First-principles data

Calculations on Ag2HgSiS4 [Pc] with r2SCAN yield a net spin moment of 0.00 μB/atom.